Computed values

scandium aluminum nitride (ScAlN2) (space group P4/mmm, tetragonal) / DFT-PBE / c33 368.7 GPa / c44 196.4 GPa
In2AlSb3 (space group P-3m1) / r2SCAN+SOC / c33 70.72 GPa / c44 31.85 GPa / VRH Poisson's ratio 0.360 / aggregate compressional wave velocity VP 3.540 km s⁻¹ / isotropic aggregate VS 1.656 km s⁻¹ / Debye temperature from elastic constants 185.8 K
MoGeSi (space group I4mm, tetragonal) / DFT-PBEsol / c33 432.5 GPa / c44 181.2 GPa
CuPt-ordered InGaP2 (space group R3m, rhombohedral) / DFT-r2SCAN / c33 157.7 GPa / c44 38.26 GPa / VRH Poisson's ratio 0.261 / empirical Vickers hardness estimate 6.492 GPa / aggregate compressional wave velocity VP 5.459 km s⁻¹ / isotropic aggregate VS 3.105 km s⁻¹